Computed values

Q: What does WC give for Ba₂Y₂LiAg₃ in I4mm, #107 (remark: doubtful: it includes the strain energy of another functional's geometry)?
A: The formation energy per atom is -0.2 eV per atom.